{"formula": "monoclinic H2KO2P", "sg": "C2/c, #15", "case": "V_{O}×, supercell size: 24 atoms, reference: pure elements", "xc": "r2SCAN meta-GGA", "formation energy [eV]": 4.27}